formula; case; method; remark; result
interstitial O near the SiO2/Si0.75Ge0.25(001) interface, with the Si0.75Ge0.25 strained to Si; 2.4 Å into the amorphous SiO2 from interface 1, bonded to 2 Si at charge 0, bonded to 2 Si at charge -2, Fermi level at the VBM of Si0.75Ge0.25, against O2 molecules; HISS; "one site in one model; the defect moves or rebonds away from this site; not checked against measurements"; formation energy (q = 0) 1.25 eV
CH3CH2CH2C adsorbed on the Ir (100) facet; -; optB88-vdW//rev-vdW-DF2; the same calculation in rev-vdW-DF2 missed its lab check; formation energy ΔE_f with respect to gaseous CH4 and H2 1.76 eV
CH2 on Rh(111) with 2.5 Me-amd nm⁻² preadsorbed; 1.57 nm² cell, Me-amd: N,N'-dimethylacetamidinate; RPBE//rev-vdW-DF2; the same calculation in rev-vdW-DF2 missed its lab check on clean surfaces; formation energy ΔE_f with respect to gaseous CH4 and H2 1.47 eV
O vacancy near the interface of ZrO2/SiO2 on the Si(001) substrate; 0.1 Å into the amorphous SiO2 from interface 3, the second interface of SiO2 with ZrO2, at a site bonded to 3 Zr, Fermi level at the VBM of Si, against O2 molecules; DFT (r2SCAN); "one site in one model; not checked against measurements"; "formation energy (q = +1) 5.72 eV; formation energy (q = 0) 5.92 eV"
interstitial H in non-crystalline In-Sn oxide of metal ratio In:Sn = 5:1; mean across sites, E_F at CBM, reservoir ½H2; DFT (r2SCAN); "a learned potential made the glass; not checked against measurements; some of its traps are shallow in r2SCAN, and may ionise in a larger cell"; defect formation energy, q = -1 1.26 eV
atomic hydrogen adsorbed on the Mo(110) surface with 2.3 preadsorbed acetylacetonate ligands per nm²; 1.75 nm² cell, acac: acetylacetonate; RPBE//rev-vdW-DF2; "the same calculation in rev-vdW-DF2 missed its lab check on clean surfaces; the layer has a lower arrangement that the search missed"; energy of formation from H2(g) -0.41 eV
TaCp adsorbed on Si-terminated TaSi2(10-12) precovered with 11.8 Si per nm²; 1.53 nm² cell; r2SCAN+rVV10//rev-vdW-DF2; the same calculation in rev-vdW-DF2 missed its lab check on clean surfaces; "formation energy, ΔE_form, using solid Ta, CH4 gas and H2 gas as references 3.57 eV; change in adsorbate binding energy from the clean surface (positive = weakened, negative = strengthened) -0.46 eV"
cyclo[CH2CH2CH2CHCH2CH2CHCH] adsorbed on Al/Cu-terminated η2-CuAl(001) (axes b < c < a); -; rev-vdW-DF2; this method missed its lab check; formation energy ΔE_f with respect to gaseous CH4 and H2 6.14 eV
cyclo[C(O)CH2CH2CHCHCH2CH2CH] adsorbed on Pt(111); -; RPBE//rev-vdW-DF2; the same calculation in rev-vdW-DF2 missed its lab check; energy of formation from H2O(g), CH4(g) and H2(g) 10.26 eV
N_i near the a-HfO2/a-InGaZn4O7 interface; 0.6 Å into the amorphous HfO2 from interface 2, bonded to 3 O at charge +5, bonded to 1 Hf + 1 In + 1 O + 1 Zn at charge -1, Fermi level at the VBM of amorphous InGaZn4O7, against N2 molecules; DFT (r2SCAN); "one site in one model; includes a wider rearrangement of the stack; not checked against measurements"; "formation energy (q = +1) 2.01 eV; formation energy (q = 0) 3.58 eV"
V_Ga close to the coherent Al0.5Ga0.5N/GaN(0001) heterointerface, Al0.5Ga0.5N strained to GaN; 4.2 Å into the GaN from interface 2, the N face, (000-1), of GaN against Al0.5Ga0.5N, at a site bonded to 4 N, Fermi level at the VBM of GaN, against α-Ga; DFT (r2SCAN); "one site in one model; not checked against measurements"; "formation energy (q = 0) 7.45 eV; formation energy (q = -1) 8.38 eV; formation energy (q = -2) 9.73 eV; formation energy (q = -3) 11.50 eV"
SiFI adsorbed on Si-terminated HfSi(210) (axes b < c < a); -; RPBE//rev-vdW-DF2; the same calculation in rev-vdW-DF2 missed its lab check; ΔE_form (ref. HF(g), SiH4(g), HI(g), H2(g)) -2.17 eV
CH3C adsorbed on Al/Cu-terminated θ-CuAl2(101); -; RPBE//rev-vdW-DF2; the same calculation in rev-vdW-DF2 missed its lab check; formation energy ΔE_f with respect to gaseous CH4 and H2 3.00 eV
CH3CH adsorbate on NiAl(100), Al-terminated; -; rev-vdW-DF2; this method missed its lab check; formation energy ΔE_f with respect to gaseous CH4 and H2 0.79 eV
substitutional N on the O site in amorphous In-Zn-O (In:Zn = 5:1); on a threefold O site with In neighbors at 2.04, 2.07 and 2.11 Å in the pristine host, Fermi energy at the conduction band edge, with respect to ½N2 and ½O2; hybrid DFT (HSE06); "a learned potential made the glass; not checked against measurements, and a related check on crystals missed; one site in one model; includes a lasting rearrangement of the glass"; defect formation energy, q = -1 4.81 eV
O_i near the a-Al2O3/a-SiO2 interface; 5.5 Å into the amorphous SiO2 from interface 1, bonded to 2 Si at charge +1, bonded to 2 Si at charge -2, Fermi level at the VBM of amorphous Al2O3, against O2 molecules; hybrid DFT (HSE06); "one site in one model; the defect moves or rebonds away from this site; not converged with the cell's size; not checked against measurements"; "formation energy (q = +1) 0.11 eV; formation energy (q = 0) 0.78 eV"
SiH2CH3 adsorbed on Si-terminated NbSi2(10-12) precovered with 5.2 I per nm²; 1.53 nm² cell; RPBE//rev-vdW-DF2; "the same calculation in rev-vdW-DF2 missed its lab check on clean surfaces; the layer rearranges into a higher form than its reference, and a lower one may exist"; "energy of formation from CH4(g), SiH4(g) and H2(g) 0.47 eV; change in adsorbate binding energy from the clean surface (positive = weakened, negative = strengthened) 0.55 eV"
cyclo[CH(SiI)CHCHCHCH] adsorbed on Mo/Si-terminated tetragonal MoSi2(110); -; RPBE//rev-vdW-DF2; "the same calculation in rev-vdW-DF2 missed its lab check; some starts fell apart, so it may be short-lived"; ΔE_form (ref. HI(g), SiH4(g), CH4(g), H2(g)) 5.30 eV
Hf(cyclo[CCHCHCHCH])(NH)Cl adsorbed on Hf/N-terminated HfN(100); -; r2SCAN+rVV10//rev-vdW-DF2; the same calculation in rev-vdW-DF2 missed its lab check; E_form (ref. Hf(s), CH4(g), HCl(g), NH3(g), H2(g)) 0.28 eV
gallium substituting for aluminum near the interface of amorphous Al2O3 on amorphous In3GaZn2O8; 0.3 Å into the amorphous In3GaZn2O8 from interface 1, at a site bonded to 5 O, Fermi level at the VBM of amorphous In3GaZn2O8, against α-Ga and fcc Al; HISS; "one site in one model; a hybrid's energy for a metal is a doubtful reference; not checked against measurements"; formation energy (q = 0) 3.07 eV
vacant O site near the boundary between non-crystalline La2O3 and non-crystalline HfO2; distance to interface 2 = 1.2 Å, in a-HfO2, neighbors 3 × Hf, 1 × La, E_F − E_VBM(a-La2O3) = 0, μ from the O2 molecule; DFT (r2SCAN); "one site in one model; not checked against measurements"; "formation energy (q = +1) 3.31 eV; formation energy (q = 0) 6.52 eV"
SiH2CH3 coadsorbed with a pre-existing acetylacetonate adlayer (1.9 acac per nm²) on a Ni/Si-terminated NiSi(111) slab; 1.54 nm² cell, acac: acetylacetonate; r2SCAN+rVV10//rev-vdW-DF2; the same calculation in rev-vdW-DF2 missed its lab check on clean surfaces; energy of formation from CH4(g), SiH4(g) and H2(g) -0.70 eV
interstitial iron near the interface between Si4O5N2 and Si(001); 0.2 Å into the Si from interface 2, bonded to 1 N + 4 Si at charge +2, bonded to 1 N + 5 Si at charge -1, Fermi level at the VBM of Si, against bcc Fe; hybrid DFT (HSE06); "one site in one model; a hybrid's energy for a metal is a doubtful reference; not checked against measurements"; "formation energy (q = +1) 1.21 eV; formation energy (q = 0) 2.37 eV"
self-trapped holes (a peroxide at charge +2) in amorphous Ga-Zn oxide (Ga:Zn = 1:2); averaged over sites at the valence band maximum, Fermi level at the CBM, relative to the defect-free film; HISS; "a learned potential made the glass; not checked against measurements, and a related check on crystals missed"; defect formation energy, q = +2 5.16 eV
Al(N(CH3)2)2/Ni2Al3(10-11) (Al-terminated); -; rev-vdW-DF2; this method missed its lab check; formation energy w.r.t. Al(s) + CH4(g) + NH3(g) + H2(g) 1.21 eV
interstitial H near the interface of orthorhombic Hf0.5Zr0.5O2(100) on amorphous Al2O3; 6.4 Å into the orthorhombic Hf0.5Zr0.5O2 from interface 1, bonded to 1 O at charge +1, bonded to 1 Hf + 2 Zr at charge -1, Fermi level at the VBM of orthorhombic Hf0.5Zr0.5O2, against H2 molecules; HISS; "one site in one model; not checked against measurements"; "formation energy (q = +1) -3.25 eV; formation energy (q = -1) 5.83 eV"
SiH2I adsorbed on F-precovered (14.8 nm⁻²) Si-terminated Mo3Si(110); simulation cell of 1.35 nm² in the surface plane; optB88-vdW//rev-vdW-DF2; "the same calculation in rev-vdW-DF2 missed its lab check on clean surfaces; the surface itself rearranges; the layer rearranges into a lower form than its reference; the layer has a lower arrangement that the search missed; may include a further rebuilding of the surface"; energy of formation from SiH4(g), HI(g) and H2(g) -0.57 eV
O interstitial near SiO2 on both polar faces of Al0.25Ga0.75N; 0.5 Å into the amorphous SiO2 from interface 2, the N face, (000-1), of Al0.25Ga0.75N against SiO2, bonded to 1 Ga + 1 Si at charge +2, bonded to 1 Ga + 1 Si at charge -2, Fermi level at the VBM of Al0.25Ga0.75N, against O2 molecules; DFT (r2SCAN); "one site in one model; includes a wider rearrangement of the stack; an unsure charge correction; its depth differs with its charge; not checked against measurements"; formation energy (q = -2) 3.23 eV
H* on Si-terminated PtSi(011) (b < a < c) pre-covered with 10.1 Si nm⁻²; simulation cell of 1.58 nm² in the surface plane; RPBE//rev-vdW-DF2; the same calculation in rev-vdW-DF2 missed its lab check on clean surfaces; "energy of formation from H2(g) -0.42 eV; change in adsorbate binding energy from the clean surface (positive = weakened, negative = strengthened) 0.17 eV"
an Al vacancy near the interface of Si3N4 on the polar faces of Al0.25Ga0.75N; 5.8 Å into the Al0.25Ga0.75N from interface 1, the metal face, (0001), of Al0.25Ga0.75N against Si3N4, at a site bonded to 4 N, Fermi level at the VBM of Al0.25Ga0.75N, against fcc Al; DFT (r2SCAN); "one site in one model; the defect moves or rebonds away from this site; not checked against measurements"; "formation energy (q = +3) 8.32 eV; formation energy (q = +2) 8.88 eV; formation energy (q = +1) 9.30 eV"
HCO* on C2H5-precovered Ru(0001), 4.9 C2H5 nm⁻²; simulation cell of 1.02 nm² in the surface plane; RPBE//rev-vdW-DF2; "the same calculation in rev-vdW-DF2 missed its lab check on clean surfaces; the layer has a lower arrangement that the search missed; the search may have missed a lower arrangement of the layer"; energy of formation from CH4(g), H2O(g) and H2(g) 2.16 eV
O interstitial in amorphous InGaZnO4; at a site where it rests at charge 0 as a peroxide ion, with O bonded to Ga at 1.98 Å, Zn at 2.23 Å, In at 2.25 Å, and O bonded to Ga at 1.97 Å, Zn at 2.43 Å, Fermi level at the conduction band minimum, against ½O2; DFT (r2SCAN); "a learned potential made the glass; not checked against measurements, and a related check on crystals missed; one site in one model; the holes would rather be in the valence band"; defect formation energy, q = 0 1.05 eV